Ag2As2O7 (C2/m, #12); r2SCAN shifted to the HSE06 gap; long-wavelength refractive index: 2.36; electronic contribution to the dielectric constant: 5.58; 589 nm refractive index: 3.46; birefringence Δn at long wavelengths: 0.913; optical anisotropy Δn (589 nm): 2.602; photon energy hν at the 1 per micron onset of direct absorption: 2.18 eV
TlHgUBr6 (P-31c); r2SCAN+U shifted to the HSE06 gap; long-wavelength refractive index: 2.16; electronic contribution to the dielectric constant: 4.68; 589 nm refractive index: 1.69; birefringence Δn at long wavelengths: 0.053; optical anisotropy Δn (589 nm): 0.145; photon energy hν at the 1 per micron onset of direct absorption: 1.33 eV
K4Mg2PbSn (Amm2, #38); r2SCAN shifted to the HSE06 gap; long-wavelength refractive index: 3.62; electronic contribution to the dielectric constant: 13.1; 589 nm refractive index: 2.69; birefringence Δn at long wavelengths: 0.792; optical anisotropy Δn (589 nm): 1.218; photon energy hν at the 1 per micron onset of direct absorption: 0.64 eV
Sr2BN2Br (R-3m, #166); r2SCAN shifted to the HSE06 gap; long-wavelength refractive index: 1.85; electronic contribution to the dielectric constant: 3.41; 589 nm refractive index: 1.89; birefringence Δn at long wavelengths: 0.119; optical anisotropy Δn (589 nm): 0.133; Abbe number V_d: 30
CaMgNiH4 (P213, #198); r2SCAN shifted to the HSE06 gap; long-wavelength refractive index: 2.41; electronic contribution to the dielectric constant: 5.83; 589 nm refractive index: 2.66; Abbe number V_d: 6.4; photon energy hν at the 1 per micron onset of direct absorption: 3.01 eV; calculated offset of the absorption onset above the band gap: 0.15 eV
AgAl11O17 (Cmcm); r2SCAN shifted to the HSE06 gap; long-wavelength refractive index: 1.65; electronic contribution to the dielectric constant: 2.73; 589 nm refractive index: 1.67; birefringence Δn at long wavelengths: 0.014; optical anisotropy Δn (589 nm): 0.017; Abbe number V_d: 68
PbS2 (Pa-3, #205); r2SCAN shifted to the HSE06 gap with spin–orbit coupling; long-wavelength refractive index: 3.01; electronic contribution to the dielectric constant: 9.05; 589 nm refractive index: 3.46; photon energy hν at the 1 per micron onset of direct absorption: 1.28 eV; calculated offset of the absorption onset above the band gap: 0.14 eV; photon energy hν at the 10 per micron onset of direct absorption: 1.89 eV
CeTiO3Cl (C2/m, #12); r2SCAN+U shifted to the HSE06 gap; long-wavelength refractive index: 1.99; electronic contribution to the dielectric constant: 3.95; 589 nm refractive index: 2.04; birefringence Δn at long wavelengths: 0.052; optical anisotropy Δn (589 nm): 0.067; photon energy hν at the 1 per micron onset of direct absorption: 2.67 eV
CuMg2Ta2O8 (C2/c, #15); r2SCAN shifted to the HSE06 gap; long-wavelength refractive index: 1.93; electronic contribution to the dielectric constant: 3.72; 589 nm refractive index: 1.96; birefringence Δn at long wavelengths: 0.076; optical anisotropy Δn (589 nm): 0.082; Abbe number V_d: 42
FrUCl6 (R-3m, #166); r2SCAN+U shifted to the HSE06 gap; long-wavelength refractive index: 1.76; electronic contribution to the dielectric constant: 3.11; 589 nm refractive index: 1.81; birefringence Δn at long wavelengths: 0.017; optical anisotropy Δn (589 nm): 0.018; Abbe number V_d: 21
HgNi2TeO6 (R3, #146); r2SCAN+U shifted to the HSE06 gap; long-wavelength refractive index: 2.15; electronic contribution to the dielectric constant: 4.60; 589 nm refractive index: 2.24; birefringence Δn at long wavelengths: 0.059; optical anisotropy Δn (589 nm): 0.072; photon energy hν at the 1 per micron onset of direct absorption: 2.72 eV
ordered K0.5Li0.5Br (Cmcm, #63); r2SCAN+rVV10 shifted to the HSE06 gap; long-wavelength refractive index: 1.66; electronic contribution to the dielectric constant: 2.76; 589 nm refractive index: 1.69; birefringence Δn at long wavelengths: 0.008; optical anisotropy Δn (589 nm): 0.007; Abbe number V_d: 39
K2ZrAs2O6 (P-3m1, #164); r2SCAN shifted to the HSE06 gap; long-wavelength refractive index: 1.80; electronic contribution to the dielectric constant: 3.24; 589 nm refractive index: 1.84; birefringence Δn at long wavelengths: 0.109; optical anisotropy Δn (589 nm): 0.121; Abbe number V_d: 29
CuFeCr4Se8 (F-43m); r2SCAN shifted to the HSE06 gap; long-wavelength refractive index: 3.69; electronic contribution to the dielectric constant: 13.6; 589 nm refractive index: 2.06; photon energy hν at the 1 per micron onset of direct absorption: 1.22 eV; calculated offset of the absorption onset above the band gap: 0.64 eV; photon energy hν at the 10 per micron onset of direct absorption: 1.34 eV
C7H24NNaO5S2 (P-1, #2); r2SCAN+rVV10 shifted to the HSE06 gap; long-wavelength refractive index: 1.64; electronic contribution to the dielectric constant: 2.70; 589 nm refractive index: 1.67; birefringence Δn at long wavelengths: 0.126; optical anisotropy Δn (589 nm): 0.150; Abbe number V_d: 28
C11H11BrO2 (P-1); r2SCAN+rVV10 shifted to the HSE06 gap; long-wavelength refractive index: 1.84; electronic contribution to the dielectric constant: 3.37; 589 nm refractive index: 1.92; birefringence Δn at long wavelengths: 0.463; optical anisotropy Δn (589 nm): 0.582; Abbe number V_d: 12
Ba4Bi2S (C2/m); r2SCAN shifted to the HSE06 gap with spin–orbit coupling; long-wavelength refractive index: 3.30; electronic contribution to the dielectric constant: 10.9; 589 nm refractive index: 3.29; birefringence Δn at long wavelengths: 0.417; optical anisotropy Δn (589 nm): 0.335; photon energy hν at the 1 per micron onset of direct absorption: 0.57 eV
RbUH2Br8 (P-1, #2); r2SCAN+rVV10 shifted to the HSE06 gap; long-wavelength refractive index: 1.82; electronic contribution to the dielectric constant: 3.30; 589 nm refractive index: 1.89; birefringence Δn at long wavelengths: 0.060; optical anisotropy Δn (589 nm): 0.064; Abbe number V_d: 14
Ba2CaMnFe2F14 (C2/c); r2SCAN+U shifted to the HSE06 gap; long-wavelength refractive index: 1.58; electronic contribution to the dielectric constant: 2.48; 589 nm refractive index: 1.61; birefringence Δn at long wavelengths: 0.027; optical anisotropy Δn (589 nm): 0.057; photon energy hν at the 1 per micron onset of direct absorption: 2.74 eV
MnSn2F6 (C2/c, #15); r2SCAN+U+rVV10 shifted to the HSE06 gap; long-wavelength refractive index: 1.68; electronic contribution to the dielectric constant: 2.83; 589 nm refractive index: 1.72; birefringence Δn at long wavelengths: 0.017; optical anisotropy Δn (589 nm): 0.021; Abbe number V_d: 28
Ca2Zn2P3 (C2/m, #12); r2SCAN shifted to the HSE06 gap; long-wavelength refractive index: 3.11; electronic contribution to the dielectric constant: 9.64; 589 nm refractive index: 3.61; birefringence Δn at long wavelengths: 0.145; optical anisotropy Δn (589 nm): 0.623; photon energy hν at the 1 per micron onset of direct absorption: 1.69 eV
Ba2SrZn3F12 (R-3m, #166); r2SCAN shifted to the HSE06 gap; long-wavelength refractive index: 1.51; electronic contribution to the dielectric constant: 2.28; 589 nm refractive index: 1.52; birefringence Δn at long wavelengths: 0.017; optical anisotropy Δn (589 nm): 0.017; Abbe number V_d: 91
KCrSn2Cl8 (P-1, #2); r2SCAN+U+rVV10 shifted to the HSE06 gap; long-wavelength refractive index: 1.99; electronic contribution to the dielectric constant: 3.94; 589 nm refractive index: 2.06; birefringence Δn at long wavelengths: 0.080; optical anisotropy Δn (589 nm): 0.097; Abbe number V_d: 17
C4H6FeO6 (P212121, #19); r2SCAN+U+rVV10 shifted to the HSE06 gap; long-wavelength refractive index: 1.64; electronic contribution to the dielectric constant: 2.70; 589 nm refractive index: 1.66; birefringence Δn at long wavelengths: 0.030; optical anisotropy Δn (589 nm): 0.036; Abbe number V_d: 41
TlCoIrCl6 (C2, #5); r2SCAN+U+rVV10 shifted to the HSE06 gap; long-wavelength refractive index: 1.97; electronic contribution to the dielectric constant: 3.88; 589 nm refractive index: 2.03; birefringence Δn at long wavelengths: 0.011; optical anisotropy Δn (589 nm): 0.013; Abbe number V_d: 20
Tl2ThU3O12 (R-3m); r2SCAN shifted to the HSE06 gap with spin–orbit coupling; long-wavelength refractive index: 1.97; electronic contribution to the dielectric constant: 3.90; 589 nm refractive index: 2.04; birefringence Δn at long wavelengths: 0.010; optical anisotropy Δn (589 nm): 0.004; Abbe number V_d: 21
Ba4BiSbO8 (Cmmm, #65); r2SCAN shifted to the HSE06 gap; long-wavelength refractive index: 2.07; electronic contribution to the dielectric constant: 4.28; 589 nm refractive index: 2.14; birefringence Δn at long wavelengths: 0.043; optical anisotropy Δn (589 nm): 0.033; Abbe number V_d: 18
CsAmMo2O8 (Pccm, #49); r2SCAN shifted to the HSE06 gap; long-wavelength refractive index: 1.91; electronic contribution to the dielectric constant: 3.64; 589 nm refractive index: 1.94; birefringence Δn at long wavelengths: 0.037; optical anisotropy Δn (589 nm): 0.042; Abbe number V_d: 37
A-type Tb2O3; r2SCAN shifted to the HSE06 gap; long-wavelength refractive index: 2.00; electronic contribution to the dielectric constant: 4.01; 589 nm refractive index: 2.04; birefringence Δn at long wavelengths: 0.038; optical anisotropy Δn (589 nm): 0.038; Abbe number V_d: 43 [experimental value: Tb2O3 (Ia-3): refractive index = 1.94 (ceramic); Tb2O3 (cubic C-type, Ia-3): electronic permittivity = 4.5]
K2BaNpTe4 (P2/m); r2SCAN+rVV10 shifted to the HSE06 gap; long-wavelength refractive index: 2.50; electronic contribution to the dielectric constant: 6.25; 589 nm refractive index: 2.62; birefringence Δn at long wavelengths: 0.302; optical anisotropy Δn (589 nm): 0.818; photon energy hν at the 1 per micron onset of direct absorption: 1.41 eV
Sr2UO5 (P21/c); r2SCAN shifted to the HSE06 gap with spin–orbit coupling; long-wavelength refractive index: 1.91; electronic contribution to the dielectric constant: 3.64; 589 nm refractive index: 1.95; birefringence Δn at long wavelengths: 0.084; optical anisotropy Δn (589 nm): 0.085; Abbe number V_d: 32
CrSO4 (Cmcm, #63); r2SCAN+U shifted to the HSE06 gap; long-wavelength refractive index: 1.70; electronic contribution to the dielectric constant: 2.87; 589 nm refractive index: 1.72; birefringence Δn at long wavelengths: 0.029; optical anisotropy Δn (589 nm): 0.032; Abbe number V_d: 29